Formula, Symmetry, Theory, Remark, Heat of formation [eV/atom]
Ta2CdO6, C2/m, AM05, doubtful: it includes the strain energy of another functional's geometry, -2.4
SnTiCu2O6, Pmm2, HSE06+D3(BJ), not the ground state, -1.6
Al3Ca2, Immm, DFT (r2SCAN), -, -0.3
Al2Ga4PSb5, P3m1, r²SCAN+SOC, -, -0.3
AlTlCu2S4, I-4, r²SCAN+SOC, -, -0.6
Sc4P3Se, I4/mmm, LAK, -, -1.7
Zn3Ca2, Immm, hybrid DFT (HSE06), doubtful: it includes the strain energy of another functional's geometry, -0.2
GaCu2Pt, P4/mmm, DFT (PBEsol), -, -0.3
ordered AlP0.2As0.8, Imm2, DFT (LDA), doubtful: it includes the strain energy of another functional's geometry, -0.5
ordered CaSe0.5Te0.5, P4/mmm, DFT (PBEsol), -, -1.8
Hg4ZnSSeTe3, Cm, AM05, doubtful: it includes the strain energy of another functional's geometry, -0.2
Sn2Ag2LaSr, P-3m1, DFT (r2SCAN), -, -0.6
Zn2CdMgSe4, Amm2, r²SCAN+D3(BJ), -, -0.9
Tl2Fr2I3Br, Pm, DFT (PBEsol), -, -1.2
Sr2ScTaO6, P4/mmm, MACE-MPA-0 (machine-learned potential), -, -3.3
MoWHfTa, P4mm, PET-OMat-S (machine-learned potential), -, 0.0
SnSr2S4, Ama2, MACE-MPA-0 (machine-learned potential), -, -1.4
SnAlMn, I4mm, RPA@PBEsol, doubtful: it includes the strain energy of another functional's geometry, 0.0
Zn3Ti, P4/mmm, hybrid DFT (HSE06), -, -0.1
Ge3S3Se2Te, P3m1, rVV10, -, -0.2
HfRh3B, Pm-3m, DFT (r2SCAN), -, -0.8
ordered YGa1.5Al1.5, Pmmm, r²SCAN+SOC, -, -0.5
Mo2WS2Se4, Cm, DFT (r2SCAN), doubtful: it includes the strain energy of another functional's geometry, -0.8
WZnSrO5, C2/c, DFT (LDA), doubtful: it includes the strain energy of another functional's geometry, -2.6